{"compound": "Ge2S4Sc2Se", "space_group": "P3m1", "method": "rVV10", "remark": "doubtful: the cell and its end members may not have kept one structure", "formation energy referenced to the P-3m1 phases of Sc2Ge2Se5 and Sc2Ge2S5 [meV/atom]": 16.05}